First-principles data

LAK on r²SCAN geometries run on a-InGaZnO (In:Ga:Zn = 4:1:1), In atom (with a share of the trapped electrons; neighbours O at 2.12, 2.16, 2.24, 2.46 and 2.51 Å; nearest metal In at 2.81 Å; 3.75 Å from the defect) at interstitial H (charge -1; as a hydroxyl; nearest metals Ga at 2.3 Å, In at 2.4 Å, In at 2.6 Å, Zn at 2.7 Å and In at 2.7 Å) (remark: such values missed their lab check, which had only other elements; a learned potential made the glass; metals trap two of the electrons, and in HSE06 such forms are almost never as stable as charge +1) finished: ¹¹⁵In quadrupolar coupling constant C_Q = -302 MHz, asymmetry parameter of the nuclear quadrupole interaction = 0.17
ωB97X-D3(BJ) run on the gas-phase ligand exchange Si(CH3)3(N(CH3)2) + Zn(C2H5)2 → Si(CH2CH3)(CH3)2(N(CH3)2) + Zn(C2H5)(CH3) finished: entropy change of the reaction at 298 K and 1 bar = 2.7 J/(mol K), ΔZPE of reaction = -0.4 kJ mol⁻¹
r²SCAN+rVV10 run on aminated monoclinic HfO2(001), with 3.8 bridging NH2 and 3.8 bridging OH per nm², band of the antisymmetric Hf-O stretch of OH bonded to two Hf (mixed with the skeletal bend at Hf bonded to N and six O; 4 modes per cell), A_cell = 1.1 nm² (remark: less sure, as it couples to atoms that were held) finished: relative contribution of the named vibration to the band = 50 %
ωB97M-V/SMD//B3LYP-D4 with no outer waters run on aqueous [SiF5(H2O)]⁻, octahedral, singlet finished: lowest Si–F Wiberg bond index = 0.52, largest Wiberg index of any bond between silicon and fluorine = 0.54, Wiberg bond index for Si–O(aqua) = 0.32
r²SCAN with semicore states run on amorphous InGaZnO4, Zn atom (bonded to 5 O at 1.93 to 2.38 Å), defect-free, quenched sample 7 (remark: such values missed their lab check; a learned potential made the glass) finished: C_Q(⁶⁷Zn) = 22.1 MHz
LDA run on rutile TiO2 with 4 Al for Ti and 2 O vacancies in 12 formula units, one quasi-random cell, stress-free, space group Pm, the ideal rutile cell's axes a ≤ b (remark: the same calculation in r2SCAN+rVV10 missed its lab check; undoped rutile TiO2 comes out much too soft) finished: soft-mode wavenumber along a = 69 cm⁻¹, ω_soft (E ∥ b) = 69 cm⁻¹, ω_soft (E ∥ c) = 334 cm⁻¹, Δε_soft/ε_ion along a = 0.18, Δε_soft/ε_ion along b = 0.18, soft-mode dielectric strength normalised to the sum over all polar phonons (E ∥ c) = 0.26
harmonic transition-state theory on rev-vdW-DF2 run on the reaction Mo(CH2CHCH)Cp(CO)2* → MoCp(CO)2* + CH2CHCH* on Mo(110) (remark: this method missed its lab check on barriers) finished: lg(k_fwd/s⁻¹) at 200 °C = 8.9, lg(k_fwd/s⁻¹) at 300 °C = 9.7, lg(k_fwd/s⁻¹) at 400 °C = 10.3, log10 of the reverse rate coefficient in s⁻¹ per surface site at 300 °C, for unit coverages of the reacting species = 4.0
r²SCAN+rVV10//rev-vdW-DF2 run on cyclo[CH2CHCHCHCHCH] adsorbed on Si-terminated tetragonal WSi2(112) (remark: the same calculation in rev-vdW-DF2 missed its lab check) finished: formation energy relative to CH4(g) and H2(g) = 5.77 eV
rev-vdW-DF2 run on CCHCHCHCC(ads) on Ir(111) finished: shortest adsorbate-to-substrate C–Ir bond distance = 1.99 Å, longest C–C bond in the adsorbed species = 1.42 Å, d(C–H) in the adsorbate = 1.09 Å
PBEsol on HSE06 geometries run on diamond cubic Si (Fd-3m), Cd on Si's site, charge 0, spin 1, about C3v symmetry, nucleus: Si with 4 Si at 2.35 to 2.36 Å, 3.71 Å from the atom with the most spin, mean of 3 alike (remark: the ground state is unsure; the isotropic part lacks core polarization) finished: ²⁹Si isotropic hf coupling (Axx + Ayy + Azz)/3 = -5.00 MHz, ²⁹Si dipolar hyperfine coupling T (A∥ = a_iso + 2T) = -1.56 MHz
r²SCAN+rVV10 run on bare Ru(0001) slab, reaction Ta(NtBu)(NMe2)3 → C10H26N4Ta* + H* (by C-H scission; Ta(NtBu)(NMe2)3 = (tert-butylimido)tris(dimethylamido)tantalum) at a full inhibitor layer of aniline (bound by aniline → C6H6N* + ½ H2; 1.9 per nm²), slab cell with a surface area of 1.57 nm² (remark: not checked against measurements) finished: transition-state energy relative to the separated reactants = -0.41 eV, activation barrier from the adsorbed state = 0.74 eV, inhibitor-induced shift in transition-state energy (inhibited minus uninhibited surface, each at its best site) = 3.18 eV, ΔEr for forming the adsorbed products from the non-interacting reactants = -1.14 eV
r2SCAN run on interfacial C in the Cu(111)/Ta-TaN(0001) coincidence interface (Ta-terminated TaN, WC structure type), A = 0.66 nm² per solute, coincidence lattice of 4:3 surface meshes, azimuthal rotation 30°, TaN strained by -0.6% and -0.6% (remark: not checked against measurements; an idealized interface, with no sites tried inside the TaN; the two sides sheared, so it depends on the coverage; the host has moments that may be an artifact; the conductor would break within itself first) finished: ΔEFS of an interstitial solute, bulk Cu site to Cu fracture surface (negative if bound) = -0.28 eV